Simulation summary

compound	space group	system	theory	remark	result	measured
AgCa4Mg	No. 123	Mg_Ca^× center (4-fold site), supercell size: 24 atoms	DFT (PBEsol)	-	density of states within about 0.4 eV of the Fermi level 0.881 states/eV per atom	-
Cu2Ti	No. 63	-	HSEsol	-	computed band gap 0.00 eV	-
Co2Ge2Zr	No. 139	(100) surface, 7.5 Å thick	DFT (r2SCAN)	-	density of states within about 0.2 eV of the Fermi level 0.991 states/eV per atom	-
CaMgP2Se6	-	neutral Mg-on-Se antisite in a sheet, 30-atom cell	DFT (PBEsol)	doubtful	ionization potential 5.58 eV	-
Te2Zr	No. 186	two-dimensional crystal, 3-layer-thick film	HSE12s	doubtful: the result may have an error that comes from the set-up or the analysis	work function 4.98 eV	-
1T-Br2V	-	-	rVV10	not the ground state	largest spin moment on one atom 2.686 μB	-
CoGaPtTi	No. 119	(100) surface, 5.8 Å thick	DFT (PBEsol)	-	work function 4.40 eV	-
AsB4P2Sb	No. 160	-	PET-OMat-S (machine-learned potential)	-	volume 13.9 Å³ per atom	-
La2O2Pd	No. 139	-	r²SCAN+D3(BJ)-ATM	-	computed band gap 0.56 eV	-
GeTe	No. 83	(100) surface, 11.1 Å thick	DFT (PBEsol)	-	electron affinity 4.20 eV	GeTe (R3m): electron affinity 4.2 eV (2e+20 carriers per cm³, from Al-Al2O3-GeTe junction, tunnelling)
Hf2Mo3N6Ti	No. 1	V_Hf^× center (site 1 of 2), 36-site supercell, all Δμ = 0 relative to the elemental phases	DFT (PBEsol)	-	defect formation energy 4.27 eV	-
Sr2Au2Ge3	P21/m	-	vdW-DF3-opt1	-	density of states within about 0.4 eV of the Fermi level 0.350 states/eV per atom	-
Cs2MgSnTe4	No. 121	-	PET-MAD-S 1.6+D3(BJ) (machine-learned potential)	-	shear modulus (Hill average) 10.57 GPa; Young's modulus (Hill average) 26.59 GPa; elastic constant C11 31.43 GPa; elastic constant C12 11.43 GPa; elastic constant C13 8.09 GPa; elastic constant C33 48.70 GPa	-
Co3Si	P63/mmc	As substituting for Si, 1 in 6	r²SCAN+rVV10	-	density of states within about 0.4 eV of the Fermi level 1.050 states/eV per atom	-
Ni2PdSc3	No. 123	(110) surface, 6.7 Å thick	hybrid DFT (HSE06)	doubtful: it includes the strain energy of another functional's geometry	surface energy 1.33 J/m²	-
AgCd2GaS4	No. 121	-	DFT (PBEsol)	-	lowest optical phonon at the zone centre (negative if imaginary) 42.65 cm⁻¹	-
zinc-blende PoZn	-	(110) surface, 20.0 Å thick	optB86b-vdW	-	electron affinity 4.53 eV	-
CuNb4RuW2	No. 166	Mo_W center, 1 of 8 replaced	PET-OMat-S (machine-learned potential)	-	substitution energy -0.25 eV	-
Mg2O3Zn	-	(001) surface slab, around 13 Å thick, {100} surface in the parent cubic setting, substitutional Cd on the outermost Zn sites	DFT (PBEsol)	-	ionization potential 3.22 eV	-
Au2Mg3Sc2Zn	No. 115	Hg_Zn center, 1 of 4 replaced	r²SCAN+rVV10	-	density of states within about 0.4 eV of the Fermi level 0.452 states/eV per atom	-
Hf2Rh	Fd-3m	Sc substituting for Hf (6-fold site), 1 in 16	hybrid DFT (HSE06)	-	substitution energy 0.06 eV	-
AlClS	-	V_Al^× center in a sheet, 36-site supercell, all Δμ = 0 relative to the elemental phases	DFT (PBEsol)	-	defect formation energy 6.31 eV	-
AgAu2Mn	No. 119	-	DFT (PBEsol)	-	volume 16.2 Å³ per atom	-
CuTe2Zn	No. 156	(11-20) surface, 6.2 Å thick	hybrid DFT (HSE06)	-	computed band gap 0.00 eV	-